Computed values

Task: estimate the r²SCAN result for SrCu2Ge2 (P4/nmm).
Answer: electrons per atom (filled shells, Cu 3d) 9.7, band centre from the Fermi level (filled shells, Cu 3d) -3.31 eV, electrons per atom (filled shells, Ge 4s) 1.6, band centre from the Fermi level (filled shells, Ge 4s) -8.43 eV, electrons per atom (filled shells, Ge 4p) 3.4 and band centre from the Fermi level (filled shells, Ge 4p) -2.77 eV

Task: estimate the r²SCAN result for Au6Zn2In (C2/m).
Answer: electrons per atom (filled shells, In 5p) 2.4 and band centre from the Fermi level (filled shells, In 5p) -3.62 eV

Task: estimate the r²SCAN+rVV10 result for C8H12CdN10O2 (Cc).
Answer: electrons per atom (filled shells, Cd 4d) 10, band centre from the valence band top (filled shells, Cd 4d) -6.07 eV, electrons per atom (filled shells, C 2p) 2.6, band centre from the valence band top (filled shells, C 2p) -4.53 eV, electrons per atom (filled shells, O 2p) 4.7 and band centre from the valence band top (filled shells, O 2p) -2.97 eV

Task: estimate the r²SCAN result for B₆Cr₂V (P6/mmm).
Answer: electrons per atom (filled shells, V 3d) 3.9, band centre from the Fermi level (filled shells, V 3d) -3.30 eV, electrons per atom (filled shells, Cr 3d) 5.0, band centre from the Fermi level (filled shells, Cr 3d) -3.12 eV, electrons per atom (filled shells, B 2p) 2.6 and band centre from the Fermi level (filled shells, B 2p) -6.20 eV

Q: What does r²SCAN give for RbNb(AsO4)2 (C2/m)?
A: The electrons per atom (filled shells, As 4p) is 1.2, the band centre from the valence band top (filled shells, As 4p) is -4.47 eV, the electrons per atom (filled shells, O 2p) is 4.9 and the band centre from the valence band top (filled shells, O 2p) is -2.28 eV.

Task: estimate the r²SCAN+rVV10 result for NpSc₃Te₈Tl₄ (R3̄m).
Answer: electrons per atom (filled shells, Np 5f) 4.2, band centre from the valence band top (filled shells, Np 5f) -1.08 eV, electrons per atom (filled shells, Te 5s) 1.7, band centre from the valence band top (filled shells, Te 5s) -11.38 eV, electrons per atom (filled shells, Te 5p) 4.5 and band centre from the valence band top (filled shells, Te 5p) -2.88 eV

Task: estimate the r²SCAN result for Ba₂In₇Si (P4̄m2).
Answer: electrons per atom (filled shells, Ba 5p) 6.0, band centre from the Fermi level (filled shells, Ba 5p) -14.36 eV, electrons per atom (filled shells, In 5s) 1.1, band centre from the Fermi level (filled shells, In 5s) -5.83 eV, electrons per atom (filled shells, In 5p) 2.3 and band centre from the Fermi level (filled shells, In 5p) -3.03 eV

Q: What does r²SCAN give for AlC₂PTi₄ (P6̄m2)?
A: The electrons per atom (filled shells, Ti 3d) is 2.8, the band centre from the Fermi level (filled shells, Ti 3d) is -2.39 eV, the electrons per atom (filled shells, Al 3p) is 2.3, the band centre from the Fermi level (filled shells, Al 3p) is -2.34 eV, the electrons per atom (filled shells, C 2p) is 3.4 and the band centre from the Fermi level (filled shells, C 2p) is -3.27 eV.

Task: estimate the r²SCAN+U result for Cs₂O₃Pu (Cmc2₁).
Answer: electrons per atom (filled shells, Cs 5p) 5.9, band centre from the valence band top (filled shells, Cs 5p) -8.33 eV, electrons per atom (filled shells, Pu 6d) 1.7, band centre from the valence band top (filled shells, Pu 6d) -2.71 eV, electrons per atom (filled shells, Pu 5f) 4.7 and band centre from the valence band top (filled shells, Pu 5f) -1.34 eV

Task: estimate the r²SCAN result for GeScY (P6̄2m).
Answer: electrons per atom (filled shells, Y 4d) 2.1, band centre from the Fermi level (filled shells, Y 4d) -1.83 eV, electrons per atom (filled shells, Sc 3d) 1.8, band centre from the Fermi level (filled shells, Sc 3d) -1.53 eV, electrons per atom (filled shells, Ge 4s) 1.4 and band centre from the Fermi level (filled shells, Ge 4s) -8.55 eV

Task: estimate the r²SCAN result for HfMo₄Zr (F4̄3m).
Answer: electrons per atom (filled shells, Hf 5d) 2.8, band centre from the Fermi level (filled shells, Hf 5d) -1.72 eV, electrons per atom (filled shells, Zr 4d) 2.9, band centre from the Fermi level (filled shells, Zr 4d) -1.70 eV, electrons per atom (filled shells, Mo 4d) 5.2 and band centre from the Fermi level (filled shells, Mo 4d) -2.30 eV

Q: What does r²SCAN give for MnN₂Sr₂ (C2/m)?
A: The electrons per atom (filled shells, Mn 3d) is 5.5, the band centre from the valence band top (filled shells, Mn 3d) is -2.11 eV, the electrons per atom (filled shells, N 2p) is 4.5 and the band centre from the valence band top (filled shells, N 2p) is -3.06 eV.

Task: estimate the r²SCAN result for BiRh₂Sc (Fm3̄m).
Answer: electrons per atom (filled shells, Bi 6p) 3.3 and band centre from the Fermi level (filled shells, Bi 6p) -4.62 eV

Q: What does r²SCAN give for In₈O₈Pt (Fm3̄m)?
A: The electrons per atom (filled shells, O 2p) is 4.9 and the band centre from the valence band top (filled shells, O 2p) is -3.40 eV.

Task: estimate the r²SCAN result for Ti5Ta4Nb (C2/m).
Answer: electrons per atom (filled shells, Ti 3d) 2.9, band centre from the Fermi level (filled shells, Ti 3d) -1.15 eV, electrons per atom (filled shells, Ta 5d) 4.1, band centre from the Fermi level (filled shells, Ta 5d) -1.65 eV, electrons per atom (filled shells, Nb 4d) 4.5 and band centre from the Fermi level (filled shells, Nb 4d) -1.69 eV

Task: estimate the r²SCAN result for AgBaSr₃ (P2₁/m).
Answer: electrons per atom (filled shells, Ba 5p) 6.0, band centre from the Fermi level (filled shells, Ba 5p) -14.78 eV, electrons per atom (filled shells, Ag 4d) 9.9 and band centre from the Fermi level (filled shells, Ag 4d) -5.09 eV

Task: estimate the r²SCAN+rVV10 result for Cs2K3CuSb2 (R-3m).
Answer: electrons per atom (filled shells, Sb 5s) 1.7, band centre from the valence band top (filled shells, Sb 5s) -7.75 eV, electrons per atom (filled shells, Sb 5p) 4.7 and band centre from the valence band top (filled shells, Sb 5p) -0.77 eV

Q: What does r²SCAN+U give for monoclinic Li₃O₁₂P₃V₂?
A: The electrons per atom (filled shells, V 3d) is 3.1, the band centre from the valence band top (filled shells, V 3d) is -2.34 eV, the electrons per atom (filled shells, P 3p) is 1.0, the band centre from the valence band top (filled shells, P 3p) is -6.75 eV, the electrons per atom (filled shells, O 2p) is 5.1 and the band centre from the valence band top (filled shells, O 2p) is -4.48 eV.

Q: What does r²SCAN give for Li₄Pa₃PuS₈ (R3̄m)?
A: The electrons per atom (filled shells, Pa 6d) is 2.6, the electrons per atom (filled shells, Pa 5f) is 1.8, the band centre from the valence band top (filled shells, Pa 5f) is -1.41 eV, the electrons per atom (filled shells, Pu 6d) is 2.1, the electrons per atom (filled shells, Pu 5f) is 5.5 and the band centre from the valence band top (filled shells, Pu 5f) is -0.92 eV.

Task: estimate the r²SCAN result for Ba3Pd4As4 (Pmmm).
Answer: electrons per atom (filled shells, As 4p) 4.0 and band centre from the Fermi level (filled shells, As 4p) -2.96 eV

Q: What does r²SCAN give for Ba2Mg17 (R-3m)?
A: The electrons per atom (filled shells, Ba 5p) is 6.0 and the band centre from the Fermi level (filled shells, Ba 5p) is -13.78 eV.

Q: What does r²SCAN give for CsF₆GeNa (Pbcm)?
A: The electrons per atom (filled shells, F 2p) is 5.7 and the band centre from the valence band top (filled shells, F 2p) is -1.44 eV.

Q: What does r²SCAN give for Sc4SiAsTe2 (P2/m)?
A: The electrons per atom (filled shells, Sc 3d) is 1.8, the band centre from the Fermi level (filled shells, Sc 3d) is -2.70 eV, the electrons per atom (filled shells, Si 3p) is 3.4, the band centre from the Fermi level (filled shells, Si 3p) is -2.10 eV, the electrons per atom (filled shells, As 4s) is 1.6 and the band centre from the Fermi level (filled shells, As 4s) is -11.38 eV.

Q: What does r²SCAN give for calcium hafnate (CaHfO₃) (P4mm)?
A: The electrons per atom (filled shells, Hf 5d) is 1.8, the band centre from the valence band top (filled shells, Hf 5d) is -3.09 eV, the electrons per atom (filled shells, O 2p) is 5.1 and the band centre from the valence band top (filled shells, O 2p) is -2.02 eV.

Q: What does r²SCAN+U give for BaCoAtO6 (P312)?
A: The electrons per atom (filled shells, O 2p) is 4.9 and the band centre from the valence band top (filled shells, O 2p) is -2.47 eV.

Q: What does r²SCAN+rVV10 give for C₇H₆OS (P1̄)?
A: The electrons per atom (filled shells, S 3p) is 3.7 and the band centre from the valence band top (filled shells, S 3p) is -3.14 eV.

Q: What does r²SCAN give for GaVZn (P4/nmm)?
A: The electrons per atom (filled shells, V 3d) is 4.0, the band centre from the Fermi level (filled shells, V 3d) is -1.32 eV, the electrons per atom (filled shells, Zn 3d) is 10, the band centre from the Fermi level (filled shells, Zn 3d) is -7.77 eV, the electrons per atom (filled shells, Ga 4s) is 1.3 and the band centre from the Fermi level (filled shells, Ga 4s) is -6.81 eV.

Q: What does r²SCAN give for MnP₂Ti₆ (P6̄2m)?
A: The electrons per atom (filled shells, Ti 3d) is 3.0, the band centre from the Fermi level (filled shells, Ti 3d) is -1.62 eV, the electrons per atom (filled shells, Mn 3d) is 5.9, the band centre from the Fermi level (filled shells, Mn 3d) is -2.16 eV, the electrons per atom (filled shells, P 3p) is 3.9 and the band centre from the Fermi level (filled shells, P 3p) is -4.16 eV.

Q: What does r²SCAN give for SSe₂Zn₃ (Cc)?
A: The electrons per atom (filled shells, Zn 3d) is 10, the band centre from the valence band top (filled shells, Zn 3d) is -6.35 eV, the electrons per atom (filled shells, Se 4p) is 5.2, the band centre from the valence band top (filled shells, Se 4p) is -2.38 eV, the electrons per atom (filled shells, S 3p) is 5.2 and the band centre from the valence band top (filled shells, S 3p) is -2.93 eV.

Q: What does r²SCAN give for Al₆Ca₃Pd₅ (Pmmn)?
A: The electrons per atom (filled shells, Pd 4d) is 9.4, the band centre from the Fermi level (filled shells, Pd 4d) is -3.61 eV, the electrons per atom (filled shells, Al 3p) is 2.3 and the band centre from the Fermi level (filled shells, Al 3p) is -2.90 eV.

Task: estimate the r²SCAN result for Au₆Ga₂Zn (C2/m).
Answer: electrons per atom (filled shells, Au 5d) 9.7, band centre from the Fermi level (filled shells, Au 5d) -4.66 eV, electrons per atom (filled shells, Zn 3d) 10, band centre from the Fermi level (filled shells, Zn 3d) -7.53 eV, electrons per atom (filled shells, Ga 4s) 1.4 and band centre from the Fermi level (filled shells, Ga 4s) -6.46 eV

Q: What does r²SCAN+U+rVV10 give for Br₉K₃Mn₂Sn (P3̄m1)?
A: The electrons per atom (filled shells, K 3p) is 6.0, the band centre from the valence band top (filled shells, K 3p) is -13.67 eV, the electrons per atom (filled shells, Mn 3d) is 5.2, the band centre from the valence band top (filled shells, Mn 3d) is -3.86 eV, the electrons per atom (filled shells, Sn 5s) is 1.9 and the band centre from the valence band top (filled shells, Sn 5s) is -4.97 eV.